Computed values

Within r2SCAN+rVV10, strontium and silicon co-doped AlN, rocksalt phase, at 8.33% and 8.33% of the cation sites, respectively (stress-free, one quasi-random Al40Sr4Si4N48 cell) (remark: this method missed its lab check) is found to have an energy difference from the wurtzite phase, E − E_wurtzite of 455.5 meV per formula unit.
An O atom (neighbours Ga at 1.84 Å (which has 4 O), Zn at 1.93 Å (4 O), Zn at 2.04 Å (4 O); 2.97 Å from the defect) at an O vacancy holding one H (charge -1; as H on metal; the missing O was bonded to 1 Ga and 3 Zn; nearest metals Zn at 1.6 Å, Zn at 1.8 Å, Ga at 1.9 Å, Zn at 2.0 Å and In at 3.4 Å) in glassy InGaZnO4 was studied in HSE06 ΔSCF on r2SCAN geometries (remark: not checked against measurements; a learned potential made the glass; metals trap two of the electrons, and in HSE06 such forms are almost never as stable as charge +1; without the cell's charged background, about 0.2 eV higher per unit of positive charge), where its O 1s core-level shift (CLS) from the mean O binding energy in the pristine film equals -0.34 eV.
Within DFT (LDA), tetragonal P42/nmc Hf0.5Zr0.5O2 with Ca and Ta substituting 3.12% and 6.25% of the cations, respectively (stress-free, one quasi-random Zr15Hf14Ta2CaO64 cell) (remark: the same calculation in r2SCAN+rVV10 missed its lab check; the tetragonal cell is distorted, and is tetragonal only on average) is found to have a ΔE relative to the polar Pca2_1 phase of 32.2 meV per formula unit.
The reaction Ru(EtCp)2 → Ru(EtCp)* + EtCp* (dissociative adsorption) on uncovered Ru(0001) surface (1.01 nm² cell) was studied in transition-state theory on r2SCAN+rVV10 (remark: this method missed its lab check on barriers; a higher saddle may lie on the way; crowded by its periodic images; the saddle covers only a later part of the step), where its log10(k/s⁻¹) from an intermediate at 100 °C equals 7.3, its log10(k/s⁻¹) from an intermediate at 200 °C equals 8.6, its log10(k/s⁻¹) from an intermediate at 300 °C equals 9.4 and its log10(k/s⁻¹) from an intermediate at 400 °C equals 10.0.
Within r2SCAN on HSE06 geometries, the Ca–C complex (CaHf–CO) in monoclinic hafnium oxide (charge 0, spin 1, on the O site with 3 Hf at a mean 2.08 Å, about C1 symmetry, nucleus: O with 1 C at 1.33 Å, 2 Hf at 2.11 to 2.80 Å and 1 Ca at 2.25 Å, 1.33 Å from the atom with the most spin) is found to have a ¹⁷O quadrupole coupling constant of -6.24 MHz and a ∫(ρ↑ − ρ↓) dV over the atom's Voronoi cell of 0.267 electrons.
Ge–O bond cleavage by aqueous F⁻ in Ge(OH)3-OSiH3 (a cluster model of SiGe oxide) (1 further explicit water, etchant at 1 mol/L, associative path) was studied in ωB97M-V/SMD//B3LYP-D4 (remark: this method missed its lab check; with so few waters the separated reactants lie too high, so the etchant seems too reactive), where its relative electronic energy of the pre-reactive complex (separated reactants set to zero) equals -64.1 kJ/mol, its electronic energy of the Ge–F bond-forming first transition state with respect to the separated reactants equals -63.8 kJ/mol, its Eel(adduct intermediate) − Eel(separated reactants) equals -93.7 kJ/mol, its electronic energy of the second saddle point (Ge-O breaking) relative to the separated-reactant asymptote equals -33.5 kJ/mol and its E_elec(PC) rel. to isolated reactants equals -81.1 kJ/mol.
Nb-doped KTaO3 perovskite (2 Nb replacing Ta per 8 f.u.) (one quasi-random cell, stress-free, space group P4mm, pseudocubic axes a ≤ b ≤ c) was studied in DFT (LDA) (remark: not checked against measurements; functionals disagree on how polar it is; the cell is polar, so this may be a frozen ferroelectric's response; the soft mode is very sensitive to the pseudopotentials; includes local shifts around the defects), where its ionic polarization calculated from formal charges equals 4.4 μC/cm2.
Within hybrid DFT (HSE06), interstitial O near the interface of SiO2 on Si3N4 (0.5 Å into the amorphous SiO2 from interface 2, bonded to 2 Si at charge +2, bonded to 2 Si at charge -2) (remark: one site in one model) is found to have a M_tot (spin) for charge state 0 of 0.00 μB, a d(O–Si), shortest bond of the O atom, q = 0 of 1.612 Å and a partial charge of the oxygen atom from intrinsic atomic orbitals, charge state 0 of -0.91 e.
missing O atom near the interface of amorphous SiO2 with amorphous InGaZnO4 (0.7 Å into the amorphous InGaZnO4 from interface 2) was studied in DFT (r2SCAN) (remark: one site in one model; one charge is only metastable; the defect moves or rebonds away from this site; a lower structure may be missing; the same calculation in HSE06 missed its lab check), where its +2/+1 trap level above the valence band edge of amorphous InGaZnO4 equals 3.81 eV.
an unsupported 8-cation-layer Hf0.5Zr0.5O2 (100) slab cleaved from the tetragonal P42/nmc phase (indexed on a 3.6 × 3.6 × 5.2 Å cell, Hf and Zr in alternate planes, with 1 HF taken up on each face per 37 Å² cell) was studied in r2SCAN+rVV10 (remark: not checked against measurements; the bare film is only metastable; it may have no barrier to the lower form; only metastable), where its E_ads per HF on the clean slab (negative if exothermic) equals -2.917 eV.
Within HSE06+D3(BJ), molybdenum on the aluminum site near the a-Al2O3/1L-MoS2 interface (2.3 Å into the amorphous Al2O3 from interface 1, at a site bonded to 4 O) (remark: one site in one model; one charge is only metastable; includes a wider rearrangement of the stack; not converged with the cell's size; a broken-symmetry spin state; its depth differs with its charge; this method missed its lab check) is found to have an Et − EV (0/-1, ML MoS2) of 2.95 eV, a (0/-1) transition level below the conduction band minimum of monolayer MoS2 of -0.83 eV, a 0/-1 trap level above the valence band edge of amorphous Al2O3 of 3.59 eV and a thermodynamic transition level (0/-1), energy below the conduction band minimum of amorphous Al2O3 of 1.84 eV.
The band of the O-C stretch of CH3 bonded to O (one mode per cell) at the reacting site after the step O-H* + Hf(MeCp)2Me(OMe) → O-Hf(MeCp)Me(OMe)* + MeCpH on OH-terminated α-cristobalite SiO2(101) with 4.9 single Si-OH groups per nm² (1.6 nm² cell) was studied in r2SCAN+rVV10 (remark: such values missed their lab check in r2SCAN+rVV10; the product may have lower forms), where its ν̃_harm equals 1135 cm^-1 and its harmonic frequency with H replaced by D equals 1135 cm^-1.
Zn incorporated on the Hf sublattice (ZnHf) in hafnon (hafnium silicate) (net spin 1 μB at charge -1 and 0 μB at charge -2) was studied in HSE06 + one-dimensional multiphonon theory (remark: one charge is never the lowest (negative U); the carrier changes its orbital on the way; from an extrapolated curve; other routes probably dominate; such values missed their lab check badly, and real capture can be far faster), where its direct MPE hole capture cross section at 300 K (initial charge -2) equals 3.9e-15 cm², its direct MPE hole capture cross section at 150 K (initial charge -2) equals 7.8e-15 cm², its direct MPE hole capture cross section at 450 K (initial charge -2) equals 2.5e-15 cm², its direct multiphonon rate coefficient for hole capture at T = 300 K into the defect with initial charge q = -2 equals 2.4e-08 cm³/s and its thermal activation energy of σp near 300 K, hole capture by the defect in charge state -2 equals -0.03 eV.
Within rev-vdW-DF2, AlI3* → AlI2* + I* on Ti-precovered, Al-terminated Al3Ti(110) (17.9 Ti/nm²) (1.4 nm² cell) (remark: the surface itself rearranges; the program warned about an electronic state; the saddle is mainly another motion than the bond's breaking; further bonds break past the saddle) is found to have an Al-I bond length in the transition state (breaking bond) of 3.18 Å, an imaginary frequency of the transition state (magnitude, rigid slab) of 32 cm^-1 and a ZPE(TS) − ZPE(reactant state) of -0.01 eV.
Within DFT (r2SCAN), S on C's site next to interstitial O in 4H-SiC (space group P63mc) (4H polytype, charge 0, on the C site with 4 Si at 1.89 Å) is found to have a mean Bader charge per atom for 2 Si atoms lying 1.7 Å from the defect center of 2.79 e, a mean Bader charge per atom for 4 C atoms lying 2.7 Å from the defect center of -2.70 e, a Bader charge of one Si atom 2.7 Å from the defect center of 2.79 e, a mean Bader charge per atom for 2 Si atoms lying 2.8 Å from the defect center of 2.73 e, a Bader charge of one Si atom 2.9 Å from the defect center of 2.73 e and a Bader charge of one C atom 3.6 Å from the defect center of -2.69 e.
Within DFT (r2SCAN), FE-phase ZrO2 (Pca21) with [Al] = 6.25% of cation sites, compensating [V_O] = 1.56% of O sites and the dopants filling consecutive cation c-planes one by one (stress-free, Zr30Al2O63 cell, uniform polarization reversal with the polar and spacer layers swapping roles) (remark: not checked against measurements) is found to have an activation barrier for ferroelectric switching of 30.9 meV per formula unit, a total energy change on polarization reversal with the dopant configuration frozen of 24.0 meV per formula unit and a c-axis spontaneous polarization, half the polarization change on switching of 40.4 μC/cm2.